DFT results

Y₄H₁₁F (Cm, no. 8) was studied in DFT (r2SCAN), where its average distance from the Y site to its 11 nearest neighbors equals 2.292 Å.